{"compound": "rock salt AlAs", "method": "r2SCAN", "density of states within about 0.2 eV of the Fermi level [states/eV per atom]": 0.349, "mean Fermi velocity [10⁵ m/s]": 7.430}
{"compound": "TaMoS4", "space_group": "P-6m2, no. 187", "system": "neutral Cu interstitial, supercell of 24 atoms", "method": "rev-vdW-DF2", "density of states within about 0.4 eV of the Fermi level [states/eV per atom]": 0.287}
{"compound": "KLaTi2O6", "space_group": "Amm2", "method": "PBEsol+U", "calculated widest gap near the Fermi level [eV]": 2.216, "calculated gap between filled and empty levels [eV]": 2.216}
{"compound": "MgTiN2", "space_group": "Pnma", "system": "(001) surface, 10.7 Å film", "method": "PBE+rVV10L", "ionization energy [eV]": 4.1}